Computed values

ωB97X-D3(BJ) predicts that gaseous MoF5(NHMe)⁺ (doublet, cation of: pentafluoro(methylamido)molybdenum) (remark: the ion is at best metastable) has a highest Hirshfeld spin population on one F atom of 0.01 and a Hirshfeld spin population on the methylamido ligand of 0.95.

PBEsol ΔSCF on r2SCAN+rVV10 geometries gives an O atom (in C3CoNO4; bonded to N, and to Si of the surface) of reacted Co(CO)3(NO) (inserted into a surface Si-Si bond) on Si(100)-(2×1), with one H on each dimer atom (coverage 0.85 per nm²) (remark: its lab check passed, but had no case like this; other products may be lower; less sure, as electrons probably drifted into a level that the hole pulls down) a core-level O 1s binding energy (from the vacuum level of the adsorbate-free surface, calibrated to one measured line) of 536.59 eV.